Simulation summary

Compound	Space group	System	Functional	Magnetic moment per atom [μB/atom]
CuAs2O6	P-1	-	r2SCAN	0.11
ordered EuRhAl4Si0.5Ge1.5	I4mm	4 GPa	PBEsol	0.85